{"formula": "reaction Rh(Me-amd)(CO)2* → Rh(Me-amd)(CO)* + CO* on Rh(111) precovered with 6.4 CH3 per nm²", "case": "1.57 nm² cell, Me-amd: N,N'-dimethylacetamidinate", "xc": "rev-vdW-DF2", "remark": "the saddle has no imaginary mode on a rigid slab", "breaking Rh-C bond distance at the TS [angstrom]": 2.35, "Bader charge on the adsorbate in the transition state (net) [e]": -0.43, "zero-point vibrational energy correction to the forward reaction barrier [eV]": -0.05}